| Compound | Space group | Theory | Volume [Å3/atom] |
|---|---|---|---|
| In2Ba3GeSi | Imm2 | r²SCAN | 34 |
| Ti2Te3Se | P-3m1 | r2SCAN+rVV10 | 26 |